Simulation summary

We ran r2SCAN on S at the Σ5 (001) twist grain boundary in fcc Rh (1.38 solute atoms per nm²) (remark: this method missed its lab check) and found that its segregation energy from its most stable site in bulk Rh (negative if bound) (most stable site) is -1.37 eV.